DFT results

rock-salt CaTe(110) (Fm$\bar{3}$m), 20.0 Å thick layer | DFT-PBEsol | ionisation energy: 4.32 eV
TaNbC (C2/m), neutral Ta-on-Nb antisite defect, (11$\bar{2}$0) biaxial strain ε = +1.5%, 24-atom cell, relative to the pure elements | PW91 (remark: doubtful: it includes the strain energy of another functional's geometry) | defect formation energy: -0.15 eV
Ga$_{3}$AsSb$_{2}$(010) (Imm2), 12.9 Å thick layer | DFT (LDA) | conduction band minimum below the vacuum level: 4.36 eV
GeSb$_{2}$Te$_{4}$ (R$\bar{3}$m), substitutional Li impurity at the Ge site, sublattice concentration 1/4 | DFT (r2SCAN) | a: 4.291 angstrom | lattice constant c: 39.01 angstrom | average of the 6 shortest interatomic distances from the doping site: 2.943 angstrom | atomic volume change ΔΩ/Ω$_{0}$: -0.805 %
Bi3SbTe6 (Cm), sheet, 2 layers | hybrid DFT (HSE06) | ionisation energy: 5.13 eV
wurtzite BeO(11$\bar{2}$0) (P6$_{3}$mc), 8.1 Å thick layer | DFT-PBE | ionisation energy: 7.09 eV
CsRb$_{3}$Li$_{2}$In$_{2}$Cl$_{12}$ (R3m) | DFT (r2SCAN) | reciprocal of the direction-averaged inverse hole effective mass: 1.610 mₑ | energy of mixing ΔE$_{mix}$ (reference states: Cs$_{2}$LiInCl$_{6}$ and Rb$_{2}$LiInCl$_{6}$, both in space group R$\bar{3}$m): 1.052 meV atom⁻¹
Cd2Sn3O8 (C2/m), neutral Cd-on-Sn antisite (site 2 of 2), 26-atom cell | DFT (LDA) | total spin moment per cell: 2 μB | largest atomic spin magnetic moment: 0.302 μB
La$_{2}$Sb(100) (I4/mmm), 9.1 Å thick layer | DFT-PBEsol | mean nearest-neighbour distance: 3.222 angstrom | vertical distance between the film's topmost and bottommost nuclei: 7.471 angstrom | smallest interatomic separation: 3.135 angstrom
TiCrC2 (R-3m) | DFT-PBEsol | density of states within about 0.2 eV of the Fermi energy: 0.479 states/eV per atom | average Fermi velocity: 2.882 10⁵ m/s
Sr$_{2}$CuO$_{4}$(001) (I4/mmm), 12.4 Å thick layer | DFT-PBE (remark: doubtful) | density of states within about 0.2 eV of the Fermi energy: 0.471 states/eV per atom
β-TaNO (P21/c), (001) surface, 7.7 Å film | SevenNet-l3i5 (machine-learned potential) | specific surface energy: 1.36 J/m2